DFT results

## PtGe3SSe3 (space group Cm)
r2SCAN results
remark: doubtful: it relaxed to a cell whose proportions differ from the given one's by over 8%
transverse acoustic velocity vT in polycrystalline form: 1.236 km/s
θD from elastic constants: 140.7 K